We ran r2SCAN on NaAuI6 (P-1) and found that its Debye characteristic temperature from elastic data is 81.56 K.